| Formula | Case | Method | Remark | pre-recoil Bader charge Q<sub>B</sub> of the Si that receives the kick [e] | Mean Bader charge ⟨q_Si⟩ of its bonding partners before the recoil [e] |
|---|---|---|---|---|---|
| H-passivated Si(110) (one H per top-layer Si) after substitution of F for H at 0.8 nm⁻² | recoil ejection of SiF from the surface, outward momentum normal to the surface imparted to the entire SiF moiety, attached via 3 Si–Si bonds with its Si lying 1.31 Å beneath the topmost atom, 1.25 nm² simulation cell, 0 K | r2SCAN meta-GGA | Bader's method divides the host's own bonds unreliably | 0.87 | 0.33 |